Computed values

HSE06 hybrid DFT run on (100) double perovskite strontium cobalt tungstate surface in I4/m, 5.5 Å thick film (remark: not the ground state; doubtful: this k-mesh is coarse for a metal) finished: ionization potential (IP) = 6.03 eV
HSE06+D3(BJ) run on Sn4TiS5Se5 in Cm, two-dimensional structure, 1L finished: ionization potential (IP) = 6.46 eV